Calculations on fluoro-tremolite Ca2Mg5Si8O22F2(010) (a half layer of O termination above Ca, from the bulk band edges) with DFT (r2SCAN) yield an electron affinity χ of 1.79 eV.